## monoclinic ZrO2 (space group P21/c), Nb on Zr's site next to a vacancy of O, charge 0, spin 1/2, on the O site with 4 Zr at a mean 2.21 Å, about C1 symmetry, nucleus: Zr with 6 O at 2.03 to 2.31 Å, 3.35 Å from the atom with the most spin
HSE06 results
remark: hardly checked against measurements for such a metal; the isotropic part lacks core polarization
⁹¹Zr anisotropic hyperfine coupling constant b (A∥ = a + 2b): 1.57 MHz